[scalar-relativistic PBE0] free pair of neutral manganese and yttrium atoms, lowest electronic state found, relative to the separated-atom limit (remark: not checked against measurements): pair potential V(r) at r = 0.6 Å = 904.7 eV, pair potential V(r) at r = 0.7 Å = 527.5 eV, pair potential V(r) at r = 0.8 Å = 300.0 eV, pair potential V(r) at r = 0.9 Å = 173.5 eV, pair potential V(r) at r = 1 Å = 103.0 eV, pair potential V(r) at r = 1.1 Å = 62.30 eV
[scalar-relativistic PBE0] an isolated pair of neutral Al and Zn atoms, lowest electronic state found, relative to the separate atoms (remark: not checked against measurements): pair potential V(r) at r = 1.8 Å = 2.749 eV, pair potential V(r) at r = 2 Å = 0.951 eV, pair potential V(r) at r = 2.2 Å = 0.089 eV, pair potential V(r) at r = 2.4 Å = -0.278 eV
[scalar-relativistic ωB97M-V] an isolated pair of neutral Ne and I atoms, lowest electronic state found, relative to the separate atoms (remark: not checked against measurements): pair potential V(r) at r = 0.5 Å = 1031.6 eV, pair potential V(r) at r = 0.6 Å = 596.1 eV, pair potential V(r) at r = 0.7 Å = 369.5 eV, pair potential V(r) at r = 0.8 Å = 234.5 eV, pair potential V(r) at r = 0.9 Å = 146.5 eV, pair potential V(r) at r = 1 Å = 91.53 eV
[scalar-relativistic PBE0] free pair of neutral carbon and argon atoms, lowest electronic state found, relative to the separated-atom limit (remark: not checked against measurements): pair potential V(r) at r = 0.1 Å = 8153.9 eV, pair potential V(r) at r = 0.125 Å = 5740.8 eV, pair potential V(r) at r = 0.15 Å = 4258.2 eV, pair potential V(r) at r = 0.2 Å = 2573.1 eV, pair potential V(r) at r = 0.25 Å = 1655.5 eV, pair potential V(r) at r = 0.3 Å = 1106.3 eV
[scalar-relativistic LDA] free pair of neutral sulfur and hafnium atoms, lowest electronic state found, relative to the separated-atom limit (remark: not checked against measurements; lacks spin-orbit coupling, which matters here): pair potential V(r) at r = 1.5 Å = 7.567 eV, pair potential V(r) at r = 1.6 Å = 1.632 eV, pair potential V(r) at r = 1.8 Å = -4.841 eV, pair potential V(r) at r = 2 Å = -7.171 eV
[scalar-relativistic Hartree-Fock] an isolated pair of neutral O and V atoms, lowest electronic state found, relative to the separate atoms (remark: not checked against measurements): pair potential V(r) at r = 0.4 Å = 806.6 eV, pair potential V(r) at r = 0.45 Å = 591.5 eV, pair potential V(r) at r = 0.5 Å = 431.5 eV, pair potential V(r) at r = 0.6 Å = 227.8 eV, pair potential V(r) at r = 0.7 Å = 121.5 eV, pair potential V(r) at r = 0.8 Å = 66.92 eV
[scalar-relativistic ωB97M-V] an isolated pair of neutral Mn and Pd atoms, lowest electronic state found, relative to the separate atoms (remark: not checked against measurements): pair potential V(r) at r = 1.2 Å = 45.73 eV, pair potential V(r) at r = 1.3 Å = 29.36 eV, pair potential V(r) at r = 1.4 Å = 19.37 eV, pair potential V(r) at r = 1.5 Å = 12.10 eV, pair potential V(r) at r = 1.6 Å = 7.185 eV, pair potential V(r) at r = 1.8 Å = 1.742 eV
[scalar-relativistic CCSD(T)] free pair of neutral cobalt and tantalum atoms, lowest electronic state found, relative to the separated-atom limit (remark: not checked against measurements; lacks spin-orbit coupling, which matters here): pair potential V(r) at r = 1 Å = 124.2 eV, pair potential V(r) at r = 1.1 Å = 72.05 eV, pair potential V(r) at r = 1.2 Å = 41.21 eV, pair potential V(r) at r = 1.3 Å = 22.51 eV, pair potential V(r) at r = 1.4 Å = 11.53 eV, pair potential V(r) at r = 1.5 Å = 5.325 eV
[scalar-relativistic r²SCAN] an isolated pair of neutral Ti and Cu atoms, lowest electronic state found, relative to the separate atoms (remark: not checked against measurements): pair potential V(r) at r = 0.2 Å = 11652.0 eV, pair potential V(r) at r = 0.25 Å = 7077.9 eV, pair potential V(r) at r = 0.3 Å = 4549.7 eV, pair potential V(r) at r = 0.35 Å = 3088.4 eV, pair potential V(r) at r = 0.4 Å = 2195.1 eV, pair potential V(r) at r = 0.45 Å = 1585.1 eV
[scalar-relativistic ωB97M-V] free pair of neutral molybdenum and indium atoms, lowest electronic state found, relative to the separated-atom limit (remark: not checked against measurements): pair potential V(r) at r = 1.4 Å = 45.90 eV, pair potential V(r) at r = 1.5 Å = 31.06 eV, pair potential V(r) at r = 1.6 Å = 20.68 eV, pair potential V(r) at r = 1.8 Å = 8.931 eV, pair potential V(r) at r = 2 Å = 3.699 eV, pair potential V(r) at r = 2.2 Å = 1.061 eV
[scalar-relativistic r²SCAN] an isolated pair of neutral Rb and Zr atoms, lowest electronic state found, relative to the separate atoms (remark: not checked against measurements; r2SCAN's free Zr atom has a configuration that isn't the lowest in CCSD(T)): pair potential V(r) at r = 1.8 Å = 9.752 eV, pair potential V(r) at r = 2 Å = 4.451 eV, pair potential V(r) at r = 2.2 Å = 1.979 eV, pair potential V(r) at r = 2.4 Å = 0.819 eV, pair potential V(r) at r = 2.6 Å = 0.215 eV, pair potential V(r) at r = 2.8 Å = -0.150 eV
[scalar-relativistic Hartree-Fock] an isolated pair of neutral Li and Pt atoms, lowest electronic state found, relative to the separate atoms (remark: not checked against measurements; lacks spin-orbit coupling, which matters here): pair potential V(r) at r = 1.3 Å = 7.713 eV, pair potential V(r) at r = 1.4 Å = 5.169 eV, pair potential V(r) at r = 1.5 Å = 3.458 eV, pair potential V(r) at r = 1.6 Å = 2.001 eV, pair potential V(r) at r = 1.8 Å = 0.084 eV
[scalar-relativistic r²SCAN] free pair of neutral rubidium and cesium atoms, lowest electronic state found, relative to the separated-atom limit (remark: not checked against measurements): pair potential V(r) at r = 3.75 Å = -0.109 eV
[scalar-relativistic MP2] an isolated pair of neutral He and B atoms, lowest electronic state found, relative to the separate atoms (remark: not checked against measurements): pair potential V(r) at r = 0.25 Å = 217.3 eV, pair potential V(r) at r = 0.3 Å = 153.3 eV, pair potential V(r) at r = 0.35 Å = 109.9 eV, pair potential V(r) at r = 0.4 Å = 79.64 eV, pair potential V(r) at r = 0.45 Å = 58.19 eV, pair potential V(r) at r = 0.5 Å = 42.83 eV
[scalar-relativistic Hartree-Fock] an isolated pair of neutral Ar and Fe atoms, lowest electronic state found, relative to the separate atoms (remark: not checked against measurements): pair potential V(r) at r = 0.5 Å = 913.7 eV, pair potential V(r) at r = 0.6 Å = 528.9 eV, pair potential V(r) at r = 0.7 Å = 296.3 eV, pair potential V(r) at r = 0.8 Å = 173.8 eV, pair potential V(r) at r = 0.9 Å = 111.1 eV, pair potential V(r) at r = 1 Å = 75.58 eV
[scalar-relativistic MP2] free pair of neutral carbon and tungsten atoms, lowest electronic state found, relative to the separated-atom limit (remark: not checked against measurements; lacks spin-orbit coupling, which matters here): pair potential V(r) at r = 0.8 Å = 122.3 eV, pair potential V(r) at r = 0.9 Å = 69.19 eV, pair potential V(r) at r = 1 Å = 38.39 eV, pair potential V(r) at r = 1.1 Å = 19.89 eV, pair potential V(r) at r = 1.2 Å = 8.767 eV, pair potential V(r) at r = 1.3 Å = 1.841 eV